Ca2Ta25C27 in I4/mmm, tetragonal, middle pair by CHGNet 0.3.0 (machine-learned potential) -> defect–defect interaction energy (negative if attractive) 0.436 eV
MgNiO3 in R-3, rhombohedral, (0001) facet, 13.5 Å film by r²SCAN -> ionization potential (IP) 7.62 eV
CoCuAl2 in Fm-3m, cubic, Zn_Cu, 1 in 8 by rev-vdW-DF2 -> density of states within about 0.4 eV of the Fermi energy 0.508 states/eV per atom
Mo3Pt2Cu3 in P-4m2, tetragonal, Ga_Pt (next to 8 Cu and 4 Mo), 1 in 8 by GGA-PBEsol -> density of states within about 0.4 eV of the Fermi energy 0.641 states/eV per atom
K2H6SnO6 in R-3, rhombohedral, neutral V_Sn, 60-atom cell by HSE -> computed largest gap near E_F 4.238 eV, computed energy gap between occupied and unoccupied states 4.238 eV
CsRbBi2O5 in P1, triclinic by GGA-PBEsol -> bulk modulus 23 GPa
InSb5Se4Te5 in Cm, monoclinic, 2D slab, 2 layers by sX-LDA -> computed minimum direct band gap 0.661 eV
MnAl3 in P4_2/mnm, tetragonal, (100) facet, 15.5 Å film by HSE -> computed bandgap 0.00 eV; vs lab value: bulk MnAl3 (phase not stated): band gap 0 eV (metallic, no gap)
KSbF6 in Fm-3m, (001) surface, 9.0 Å film by r²SCAN -> electron affinity 3.99 eV
Ta2Pd4Au3 in C2/m, monoclinic, (001) facet, 16.3 Å film by MS1 -> density of states within about 0.2 eV of the Fermi energy 0.451 states/eV per atom
SrPt6Ga4 in P-6m2, hexagonal, Pb_Ga (9-fold site), 1 in 12 by rVV10 (remark: doubtful: it includes the strain energy of another functional's geometry) -> ΔE_sub 2.16 eV
NiCu3O6 in Cmmm, Cl substituting for O (4-fold site), 1 in 18 by GGA-PBEsol (remark: doubtful) -> ΔE_sub 0.95 eV
Zr6FeCo5 in Cmmm, orthorhombic, (010) facet, 13.3 Å film by GGA-PBEsol -> density of states within about 0.2 eV of the Fermi energy 0.870 states/eV per atom, spin polarisation in the vicinity of the Fermi level 12.58 %, maximum local spin moment 0.824 μB
Sc2MnGe2 in P4/mbm, tetragonal by GGA-PBEsol (remark: not the ground state) -> v_t (polycrystal) 3.641 km s⁻¹, Θ_D (elastic) 464.9 K
Hf2In4Ga in P4/mbm, tetragonal, neutral Ga_i, 28-atom cell by revTPSS -> power reflection coefficient at 589 nm 57.55 %, extinction coefficient at 589 nm 3.572, index of refraction at 193 nm 0.858, extinction coefficient at 193 nm 2.604
CmAs in Fm-3m, (001) surface, 8.7 Å film by HISS -> magnetic moment per atom 3.50 μ_B/atom